Computed values

Within PBEsol ΔSCF on r2SCAN+rVV10 geometries, a Br atom (in Br3Zr; bonded to Zr) of the adsorbed product of the step O-H* + ZrBr4 → O-ZrBr3* + HBr on hydroxylated m-ZrO2(-111) at a bridging OH coverage of 4.5 nm⁻² (areal coverage of 0.75 per square nanometer) (remark: its lab check passed, but had no case like this; the product may have lower forms) is found to have a Br 3d5/2 core-level binding energy (CLBE, from the surface's pre-adsorption vacuum level, aligned to one measured peak) of 73.42 eV. Within HSE06 ΔSCF on r2SCAN+rVV10 geometries, a Br atom (in Br2HHfO; bonded to Hf) of the adsorbed product of the step O-HfBr3* + H2O → O-HfBr2(OH)* + HBr (earlier: HfBr4 binds at O-H and loses Br as HBr) on hydroxylated (-111) surface of monoclinic HfO2 with 2.3 terminal and 2.3 bridging OH groups per nm² (areal coverage of 0.76 per square nanometer) (remark: its lab check passed, but had no case like this; the product may have lower forms) is found to have a Br 3d5/2 core-level binding energy (CLBE, from the surface's pre-adsorption vacuum level, aligned to one measured peak) of 74.10 eV.